Pt$_3$Si (Pm$\bar{3}$m, cubic) was studied in MACE-MPA-0 (machine-learned potential), where its incompressibility equals 253 GPa.
Within PET-OMat-S (machine-learned potential), MgSr$_4$S$_5$ (I4/mmm, tetragonal) is found to have an incompressibility of 50 GPa.
Within CHGNet 0.3.0 (machine-learned potential), Rb$_3$N (Pm$\bar{3}$m, cubic) is found to have an incompressibility of 7 GPa.
Within PET-OMat-S (machine-learned potential), PtCoNb$_6$ (Pm$\bar{3}$, cubic) is found to have an incompressibility of 189 GPa.